First-principles data

We ran DFT-r2SCAN on Ca₂YB₂N₄Cl in P-3m1, No. 164 and found that its r2SCAN-calculated ε_inf is 3.69. We ran DFT-r2SCAN on NaSi₂N₃ in Cmc2₁, No. 36 and found that its r2SCAN-calculated ε_inf is 3.90. When CuBe₂AlS₄ in Pmn2₁, No. 31 is calculated with DFT-r2SCAN, the r2SCAN-calculated ε_inf is 5.49. When WAlCN in P6₃mc, No. 186 is calculated with DFT-r2SCAN, the r2SCAN-calculated ε_inf is 12.82.